Computed values

Task: estimate the RPBE//rev-vdW-DF2 result for SiCl3CH3* → CH3* + SiCl3* on Si-terminated CoSi2(111) (remark: not checked against measurements).
Answer: surface reaction energy ΔE, each adsorbate in its own cell -0.09 eV

Task: estimate the optB88-vdW//r2SCAN+rVV10 result for the reaction HfCl4 → HfCl3* + Cl* on bare Cu(111) (0.88 nm² cell) (remark: not checked against measurements).
Answer: reaction energy from the separated reactants to the adsorbed products -0.77 eV

Q: What does optB88-vdW//rev-vdW-DF2 give for the reaction SiF3I* → SiF2I* + F* on Si-terminated tetragonal MoSi2(112) (remark: not checked against measurements)?
A: The surface reaction energy ΔE, each adsorbate in its own cell is -1.10 eV.

Task: estimate the RPBE//rev-vdW-DF2 result for the elementary step *EtCp → *cyclo[C(CHCH3)CHCHCHCH] + *H over Ni(111) (remark: not checked against measurements).
Answer: surface reaction energy ΔE, each adsorbate in its own cell 0.04 eV

Task: estimate the RPBE//r2SCAN+rVV10 result for the reaction Cl* + SiMe3* → SiMe3Cl (ligand's removal by a reducing agent's fragment; following SiMe3Cl → SiMe3* + Cl*; the grafted Si is bonded to one Ir of the surface) on bare Ir(111) (1.02 nm² cell) (remark: not checked against measurements).
Answer: ΔE_rxn (separated products) -0.41 eV, ΔE(ads. products), pre-desorption reaction energy 0.07 eV and energy cost of desorbing the gaseous product from the surface -0.48 eV

Q: What does RPBE//rev-vdW-DF2 give for the reaction Ru(chd)* + O* → Ru(cyclo[CH2CHCHCHCHCH])* + OH* on Ru(0001) (chd: 1,3-cyclohexadiene) (remark: this method puts whole depositions too far uphill)?
A: The surface reaction energy ΔE, each adsorbate in its own cell is 0.93 eV.

Task: estimate the r2SCAN+rVV10 result for the reaction Ru(tmm)(CO)3 → Ru(tmm)(CO)2* + CO (Ru(tmm)(CO)3 = tricarbonyl(trimethylenemethane)ruthenium) at a full inhibitor layer of benzotriazole (bound by benzotriazole + OH* → C6H4N3* + H2O; 2.1 per nm²), less one molecule per cell, on amorphous SiO2 surface bearing 4.1 OH groups per nm² (1.45 nm² cell) (remark: not checked against measurements; one patch of a glass that a learned potential made; the reference layer relaxed to a lower form; the slab has a lower form).
Answer: reaction energy from the separated reactants to the adsorbed products 0.89 eV and reaction energy to the fully separated products, referenced to the separated reactants 1.15 eV

Task: estimate the optB88-vdW//r2SCAN+rVV10 result for the reaction MoCl5 → MoCl4* + Cl* at a full inhibitor layer of methanethiol (bound by MeSH + OH* → CH3S* + H2O; 4.5 per nm²) on amorphous Al2O3 with 7.2 OH per nm² (1.11 nm² cell) (remark: not checked against measurements; in the adsorbed product the ligand only bridges to the surface; one patch of a glass that a learned potential made; the slab has a lower form).
Answer: reaction energy from the separated reactants to the adsorbed products 0.40 eV

Q: What does optB88-vdW//rev-vdW-DF2 give for the reaction of adsorbed TiF4 with adsorbed AlI2 to give adsorbed AlFI2 and adsorbed TiF3 on Al-terminated γ-TiAl(110) (remark: this method puts whole depositions too far uphill)?
A: The surface reaction energy ΔE, each adsorbate in its own cell is 0.53 eV.

Q: What does optB88-vdW//rev-vdW-DF2 give for the reaction cyclo[CH(O)CHCHCHCH]* → (Cp)* + O* on Mo(110) (remark: not checked against measurements)?
A: The surface reaction energy ΔE, each adsorbate in its own cell is -1.65 eV.

Q: What does r2SCAN+rVV10 give for the reaction BCl3(g) → BCl2* + Cl* (dissociative adsorption; BCl2 goes to the Ge atom and Cl to the Si atom) at neighbouring atoms of two dimers in one row (bare Si and bare Ge) on otherwise H-passivated Si(001)-2×1 surface (2.36 nm² cell) (remark: not checked against measurements)?
A: The reaction energy ΔE, separated reactants → product is -2.29 eV.

Task: estimate the rev-vdW-DF2 result for the reaction Sc(MeCp)3* → Sc(cyclo[C(CH2)CHCHCHCH])(MeCp)2* + H* on Al/Sc-terminated Al3Sc(111) (remark: this method puts whole depositions too far uphill; a bond is so stretched that an adsorbate may be little more than its pieces).
Answer: surface reaction energy ΔE, each adsorbate in its own cell -0.34 eV

Task: estimate the r2SCAN+rVV10//rev-vdW-DF2 result for the surface reaction CH2CHCHC_ads → CHCHCHC_ads + H_ads on single-crystal Rh(211) (remark: not checked against measurements; the slab's lower magnetic state isn't used).
Answer: surface reaction energy ΔE, each adsorbate in its own cell -0.13 eV

Q: What does optB88-vdW//rev-vdW-DF2 give for the reaction hfac* → CF2C(O)CHC(CF3)O* + F* on Al-terminated θ-CuAl2(001) (hfac: hexafluoroacetylacetonate) (remark: not checked against measurements; the surface itself rearranges)?
A: The surface reaction energy ΔE, each adsorbate in its own cell is -1.80 eV.

Q: What does RPBE//rev-vdW-DF2 give for the surface reaction SiH2OCH(CH2N(CH3)2)(CH3)(ads) → dmap(ads) + SiH2(ads) on δ-Ni2Si(100) (Ni termination, b < a < c) (dmap: 1-dimethylamino-2-propoxide) (remark: not checked against measurements)?
A: The surface reaction energy ΔE, each adsorbate in its own cell is 0.53 eV.

Q: What does rev-vdW-DF2//r2SCAN+rVV10 give for the reaction BH2* + H* → BH* + H2(g) (elimination from an adsorbed fragment; the group's H leaves with the other site's H, and its B atom bonds to that site) at two bonded surface atoms (Si-BH2 and Si-H) on otherwise H-terminated Si(110) (1.25 nm² cell) (remark: not checked against measurements)?
A: The reaction energy ΔE with the products at infinite separation is 1.76 eV, the reaction energy (to the adsorbed products, before desorption) is 1.71 eV and the ΔE for desorption of the volatile product is 0.04 eV.